ScGaYAlN₄ in Pm by LDA => ΔH_mix relative to ScGaAl₂N₄ (Pm) and ScGaY₂N₄ (Pm) 10.80 meV/atom